r²SCAN gives GdPt6Pb [Fm-3m] a maximum magnetic moment on an individual atom of 7.01 Bohr magnetons, a μ0M of 0.60 T, a magnitude of the spin polarisation P at the Fermi energy of 1 % and an energy gain of the FM state over the most stable alternative spin configuration of 11 meV per magnetic atom. r²SCAN gives RbW2O6 [Fd-3m] a maximum magnetic moment on an individual atom of 0.23 Bohr magnetons, a μ0M of 0.09 T and a magnitude of the spin polarisation P at the Fermi energy of 100 %. PBE gives CsTi2Cl7 [P2/c] a maximum magnetic moment on an individual atom of 0.73 Bohr magnetons, a μ0M of 0.00 T and an energy gain of the FM state over the most stable alternative spin configuration of -4 meV per magnetic atom. r²SCAN predicts that Hf4CoP [P321] has a maximum magnetic moment on an individual atom of 0.74 Bohr magnetons, a μ0M of 0.00 T, a magnitude of the spin polarisation P at the Fermi energy of 0.0 % and an energy gain of the FM state over the most stable alternative spin configuration of -6 meV per magnetic atom. r2SCAN+rVV10 predicts that Rb2LiWCl6 [Fm-3m] has a maximum magnetic moment on an individual atom of 1.78 Bohr magnetons, a μ0M of 0.00 T and an energy gain of the FM state over the most stable alternative spin configuration of -12 meV per magnetic atom. r2SCAN+U predicts that Li2CoMnO4 [P2/m] has a maximum magnetic moment on an individual atom of 2.67 Bohr magnetons, a μ0M of 0.00 T and an energy gain of the FM state over the most stable alternative spin configuration of -39 meV per magnetic atom. r²SCAN gives TiPdAs [P-62m] a maximum magnetic moment on an individual atom of 0.79 Bohr magnetons, a μ0M of 0.00 T, a magnitude of the spin polarisation P at the Fermi energy of 0.0 % and an energy gain of the FM state over the most stable alternative spin configuration of -33 meV per magnetic atom. r²SCAN predicts that ZnCr2O2Cl4 [Cm] (remark: the magnetic order is undecided) has a maximum magnetic moment on an individual atom of 2.44 Bohr magnetons, a μ0M of 0.38 T and an energy gain of the FM state over the most stable alternative spin configuration of 0.0 meV per magnetic atom. r2SCAN+rVV10 predicts that MnSc4S5 [I4/m] has a maximum magnetic moment on an individual atom of 4.14 Bohr magnetons, a μ0M of 0.00 T, a magnitude of the spin polarisation P at the Fermi energy of 0.0 % and an energy gain of the FM state over the most stable alternative spin configuration of -10 meV per magnetic atom. r²SCAN gives Mn4Co3Al [R3m] a maximum magnetic moment on an individual atom of 3.29 Bohr magnetons, a μ0M of 1.20 T, a magnitude of the spin polarisation P at the Fermi energy of 100 % and an energy gain of the FM state over the most stable alternative spin configuration of -128 meV per magnetic atom. r2SCAN+rVV10 predicts that barium monoferrite (BaFe2S4) [I4/m] has a maximum magnetic moment on an individual atom of 3.12 Bohr magnetons, a μ0M of 0.00 T and an energy gain of the FM state over the most stable alternative spin configuration of -579 meV per magnetic atom. r2SCAN+U gives Li5Cr3O8 [P43212] (remark: the magnetic order is undecided) a maximum magnetic moment on an individual atom of 2.28 Bohr magnetons and a μ0M of 0.60 T. r²SCAN gives CaMg2FeNi8 [R-3m] a maximum magnetic moment on an individual atom of 2.92 Bohr magnetons, a μ0M of 0.49 T, a magnitude of the spin polarisation P at the Fermi energy of 53 % and an energy gain of the FM state over the most stable alternative spin configuration of 17 meV per magnetic atom. r²SCAN gives YMnAl [P4/nmm] a maximum magnetic moment on an individual atom of 3.83 Bohr magnetons, a μ0M of 0.00 T, a magnitude of the spin polarisation P at the Fermi energy of 0.0 % and an energy gain of the FM state over the most stable alternative spin configuration of -105 meV per magnetic atom. PBE gives IrF9 [P-3m1] a maximum magnetic moment on an individual atom of 1.18 Bohr magnetons, a μ0M of 0.00 T and an energy gain of the FM state over the most stable alternative spin configuration of -2 meV per magnetic atom. r²SCAN predicts that Ag2RuOsO6 [Imma] has a maximum magnetic moment on an individual atom of 1.22 Bohr magnetons, a μ0M of 0.01 T and a magnitude of the spin polarisation P at the Fermi energy of 72 %.